Computed values

Q: What does Vashishta (force field) give for zinc-blende carborundum (+1.5% uniaxial strain parallel to [110])?
A: The energy relative to the unstrained structure is 2.360 meV atom⁻¹ and the applied uniaxial stress (σ > 0 for tension) is 4.834 GPa.

Q: What does EAM (force field) give for B11 TiAg (P4/nmm) (+2.25% uniaxial strain along [001], other dimensions held)?
A: The energy relative to the unstrained structure is 3.025 meV atom⁻¹ and the applied uniaxial stress (σ > 0 for tension) is 2.349 GPa.

Task: estimate the rigid-ion Morse (force field) result for tetragonal Zr3GeO8 (I-42m) (+0.5% uniaxial strain parallel to [100]).
Answer: energy relative to the unstrained structure -23.04 meV atom⁻¹ and applied uniaxial stress (σ > 0 for tension) -7.321 GPa

Q: What does PET-OMAD-S (machine-learned potential) give for hexagonal Mn6IrPd (P-6m2) (+1.6% uniaxial strain parallel to [0001])?
A: The energy relative to the unstrained structure is 3.609 meV atom⁻¹ and the applied uniaxial stress (σ > 0 for tension) is 6.385 GPa.

Q: What does PET-OMat-S (machine-learned potential) give for LiNbO3 (C2/m) (+0.8% uniaxial strain along [010])?
A: The energy relative to the unstrained structure is 0.348 meV atom⁻¹ and the applied uniaxial stress (σ > 0 for tension) is 1.105 GPa.

Q: What does r²SCAN give for trigonal ordered Sn0.5Ge0.5 (P3m1) (-1% (0001) biaxial strain)?
A: The energy relative to the unstrained structure is 2.646 meV atom⁻¹ and the mean in-plane stress (negative in compression) is -1.325 GPa.

Q: What does rigid-ion Morse (force field) give for tetragonal zirconium(IV) oxide (ZrO2) (P42/nmc) (-3.6% (110) biaxial strain) (remark: doubtful)?
A: The energy relative to the unstrained structure is 72.23 meV atom⁻¹ and the mean in-plane stress (negative in compression) is -31.00 GPa.

Q: What does MACE-MPA-0 (machine-learned potential) give for orthorhombic ordered ScGe0.5Si0.5 (Amm2) (+1% (001) biaxial strain)?
A: The energy relative to the unstrained structure is 2.618 meV atom⁻¹ and the mean in-plane stress (negative in compression) is 2.206 GPa.